Computed values

HSE06 gives tetragonal Cu2Nb [I4/mmm, #139] a calculated bandgap of 0.0 eV. r²SCAN+rVV10 predicts that the neutral Cr vacancy in monoclinic Cr2FeKO8 [C2/m, #12] (calculated in a cell of 36 atoms) (remark: not the ground state) has a total spin moment per cell of 15 μB and a max. atomic spin moment m_s of 3.976 μB. N12 predicts that monoclinic ZnPtSr2 [P2_1/m, #11] has a density of states N(E) averaged over approximately E_F ± 0.2 eV of 0.542 states/eV per atom. r2SCAN predicts that a neutral Ga-on-Pt antisite in monoclinic Ga2PtRh3 [P2/m, #10] (24-atom cell, chemical potentials of the pure elements) has an energy of formation of -1.0 eV. PBEsol+DMFT gives a Ba substitutional on La in rhombohedral CoRu3La2 [R-3m, #166] (substitution level 1/8) a long-time d-shell moment in the paramagnet (maximum over sites) of 0.874 μB and a maximum instantaneous local moment of a d shell of 1.639 μB. PBEsol predicts that a Lu substitutional on Y (15-fold site) in orthorhombic Zn2AgY5 [Fmmm, #69] (substitution level 1/20) has a density of states N(E) averaged over approximately E_F ± 0.4 eV of 1.136 states/eV per atom. HSE06 predicts that a N substitutional on C (site 1 of 3) in monoclinic Ge7Si4C3 [Cm, #8] (substitution level 1/9) has a density of states N(E) averaged over approximately E_F ± 0.4 eV of 0.065 states/eV per atom. PBEsol predicts that monoclinic Co3FeSi2 [C2/m, #12] has a total magnetic moment per atom of 0.7 Bohr magnetons per atom. PBEsol predicts that a (010)-oriented slab of In3ZrHf2 (~13 Å thick ({110} of the parent tetragonal lattice), outermost In replaced by Ga) has an E_vac − E_F of 3.8 eV. HISS gives monoclinic Sr2ZnNBi(010) [P2_1/m, #11] (film 8.4 angstroms in thickness) (remark: doubtful: it includes the strain energy of another functional's geometry) a surface energy of 0.8 J/m^2. HSE06 gives tetragonal Pd8Cr(100) [I4/mmm, #139] (film 16.4 angstroms in thickness) (remark: not the ground state) a total magnetic moment per atom of 0.2 Bohr magnetons per atom. HSE06 gives a 2D sheet of InGeS3 an electron affinity (EA) of 4.3 eV. HSE06 gives tetragonal Bi2SnGa2(101) [I4/mmm, #139] (film 3.7 angstroms in thickness) (remark: doubtful: it includes the strain energy of another functional's geometry) a surface energy of 0.4 J/m^2. HISS gives a C substitutional on N (site 1 of 7) in monoclinic NbTi3Zr3N7 [Cm, #8] (substitution level 1/21) a density of states N(E) averaged over approximately E_F ± 0.4 eV of 0.302 states/eV per atom. vdW-DF3-opt2 predicts that a neutral Hg vacancy (next to 3 S and 1 Se) in Hg3S2Se [Cm] (36-atom cell, from the pure elements) (remark: doubtful: it includes the strain energy of another functional's geometry) has an energy of formation of 2.0 eV. MS1 predicts that Al2BAs3 [Imm2] has a calculated widest DOS gap near the Fermi level E_F of 1.242 eV and a calculated energy gap between occupied and unoccupied states of 1.242 eV. HSE06 predicts that triclinic SbAs3N4O4 [P1, #1] (remark: doubtful: it includes the strain energy of another functional's geometry) has a ΔE_mix vs. Cc SbNO and Cc AsNO of 1.635 meV atom⁻¹. r2SCAN gives orthorhombic Mo2Zr3HfGe4 [Amm2, #38] a volume per atom of 18 Å³ per atom. r2SCAN predicts that the (101) surface of V3W2Al [P4/mmm] (11.7 Å film) has an E_vac − E_F of 3.7 eV. PBEsol+D3(BJ) predicts that rhombohedral Ge2SiN4 [R3m, #160] has a calculated bandgap of 1.9 eV. r2SCAN gives monoclinic InRhLa4(001) [C2/c, #15] (film 8.4 angstroms in thickness) an E_vac − E_F of 2.7 eV. r2SCAN predicts that monoclinic TaCs2F2Br4(110) [C2/m, #12] (film 6.1 angstroms in thickness) has a density of states N(E) averaged over approximately E_F ± 0.2 eV of 0.576 states/eV per atom. HSE06 gives a neutral In interstitial in rhombohedral InRuZr6 [R-3, #148] (32-atom cell, chemical potentials of the pure elements) (remark: doubtful: it includes the strain energy of another functional's geometry) an energy of formation of 1.5 eV. r2SCAN predicts that WCoPt2 [Cmcm] has a ρ_calc of 18.37 g cm⁻³, a ⟨d_NN⟩ of 2.676 Å, a cell parameter a of 5.392 Å, a unit-cell parameter b of 9.660 Å, a unit-cell parameter c of 4.394 Å and an average distance between Co and its 12 nearest neighbours of 2.715 Å. r2SCAN predicts that an Ag substitutional on Ir in cubic AlIrV6 [Pm-3, #200] (substitution level 1/4) has a cell parameter a of 4.775 Å, a mean dopant–neighbour distance over the 12 closest atoms of 2.716 Å and an atomic volume change ΔΩ/Ω_0 of 0.921 %. r²SCAN+rVV10 gives monoclinic AlNiPt2Co2(010) [C2/m, #12] (film 7.4 angstroms in thickness) a total magnetic moment per atom of 0.8 Bohr magnetons per atom. rev-vdW-DF2 gives the (101) surface of BaRh2B2 [I4/mmm] (11.0 Å film) (remark: doubtful: it includes the strain energy of another functional's geometry) a surface energy of 1.6 J/m^2. HSE06 gives the neutral Bi vacancy (site 3 of 3) in orthorhombic Bi3Ba5O [Fmmm, #69] (36-atom cell, chemical potentials of the pure elements) (remark: doubtful: it includes the strain energy of another functional's geometry) an energy of formation of 1.9 eV. rev-vdW-DF2 predicts that tetragonal ZnAu4Mg3(110) [P4/mmm, #123] (film 6.9 angstroms in thickness) has a density of states N(E) averaged over approximately E_F ± 0.2 eV of 0.271 states/eV per atom. LDA predicts that a 2D sheet of monoclinic RhTeBr [P2_1/m, #11] (layer count 4) has an ionisation energy of 5.8 eV. HSE06 gives an Ag substitutional on Cu in tetragonal BiCuAu5 [P4/mmm, #123] (substitution level 1/4) an energy of substitution of 0.1 eV. HISS gives monoclinic AgPtO2 [C2/m, #12] a calculated bandgap of 1.9 eV.